## AgCaCuLa (F-43m, #216)
HSEsol results
calculated band gap: 0.0 eV

## BeS$_{2}$Zn (P-4m2, #115), -1.5% uniaxial strain parallel to [001]
r²SCAN results
volume: 17 Å³ per atom

## SrAuCuGe2 (I-4m2), +2.25% biaxial strain in the (001) plane, other dimensions held
MS-B86bl results
density of states N(E) averaged over approximately E$_{F}$ ± 0.2 eV: 0.326 states/eV per atom
E$_{strain}$: 8.454 meV per atom
average in-plane stress (tensile positive): 3.213 GPa

## AlNaS$_{2}$ (P-4m2, #115)
GGA-PBEsol results
electron effective mass: 0.28 m₀